{"formula": "α-Ga4GeO8", "xc": "GGA-PBEsol", "electron effective mass m* [m₀]": 0.26}
{"formula": "W2ZnMgO8", "sg": "P2, No. 3", "xc": "GGA-PBEsol", "electron effective mass m* [m₀]": 1.59}
{"formula": "orthorhombic magnesium germanium nitride", "case": "+2% uniaxial strain along [010]", "xc": "GLLB-SC", "electron effective mass m* [m₀]": 0.28}
{"formula": "LiGaSiO4", "sg": "I212121", "case": "at 3 GPa", "xc": "GGA-PBEsol", "electron effective mass m* [m₀]": 0.42}
{"formula": "bismuth(III) oxide (Bi2O3)", "sg": "P-3m1, No. 164", "xc": "revTPSS", "electron effective mass m* [m₀]": 0.25}
{"formula": "Cd4Sb6ICl", "sg": "C2, No. 5", "xc": "r²SCAN", "electron effective mass m* [m₀]": 0.27}
{"formula": "SrAl2TiO6", "sg": "P4/mmm", "xc": "GGA-PBEsol", "electron effective mass m* [m₀]": 0.88}
{"formula": "Cs2HgCl4", "sg": "P21", "case": "+1.6% biaxial strain in the (010) plane, other dimensions held", "xc": "GLLB-SC", "electron effective mass m* [m₀]": 0.99}
{"formula": "orthorhombic mercury(II) oxide", "case": "+1.5% shear strain between [001] and [100]", "xc": "PBEsol+D3(BJ)", "remark": "doubtful", "electron effective mass m* [m₀]": 1.31}
{"formula": "FeC2N2Te2", "sg": "C2/m, No. 12", "xc": "rev-vdW-DF2", "remark": "doubtful", "electron effective mass m* [m₀]": 0.53}
{"formula": "AlGa6Sb7", "sg": "Imm2, No. 44", "case": "at 6 GPa", "xc": "LAK", "electron effective mass m* [m₀]": 0.15}
{"formula": "HgCd5S3Se3", "sg": "Cm, No. 8", "case": "+1% biaxial strain in the (001) plane", "xc": "GGA-PBE", "electron effective mass m* [m₀]": 0.05}
{"formula": "Ga4MgCdO8", "sg": "F-43m, No. 216", "case": "-2% biaxial strain in the (001) plane", "xc": "GGA-PBEsol", "electron effective mass m* [m₀]": 0.24}
{"formula": "Zn3SnO4", "sg": "P3m1, No. 156", "xc": "GGA-PBE", "remark": "doubtful: the gap is so narrow that the bands may be inverted", "electron effective mass m* [m₀]": 0.52}
{"formula": "Cs2ClBr", "sg": "C2/m, No. 12", "case": "+1.6% biaxial strain in the (001) plane, other dimensions held", "xc": "GGA-PBE", "electron effective mass m* [m₀]": 0.41}
{"formula": "BaSrHfPbO6", "sg": "F-43m", "xc": "SCAN", "remark": "doubtful", "electron effective mass m* [m₀]": 0.33}